MgSr2H6 (#147), temperature: 300 by r²SCAN+rVV10 -> maximum directional lattice thermal conductivity at 300 K from the Boltzmann transport equation with r2SCAN 8.03 W/(m K), isotope-pure κ_ph at T = 300 K, averaged over directions (BTE, r2SCAN) 6.08 W/(m K), four-phonon (4ph) share of scattering among the phonons responsible for heat transport at 300 K from the Peierls–Boltzmann equation in r2SCAN 10.4 %, mean free path above which phonons carry half of the heat at 300 K (Boltzmann transport, r²SCAN) 34.1 nm, κ_ph,a (300 K, r2SCAN BTE) 5.02 W/(m K), lattice thermal conductivity along the b axis at 300 K (BTE, r2SCAN) 5.02 W/(m K)
calcium scandate (CaSc2O4) (#62) by r²SCAN+rVV10, without spin-orbit coupling, over all directions -> electron effective mass m* 1.04 mₑ
cristobalite silica (#92) by HSE -> calculated bandgap 7.6 eV; vs lab value: SiO2 (phase not stated): band gap = 9.0 eV (indirect)
Sn2K2S5 (#15) by AMSET (on r²SCAN's bands) -> μ_e in the photodiode 20.2 cm²/Vs, mobility μ_p of holes in the photodiode material 5.4 cm²/Vs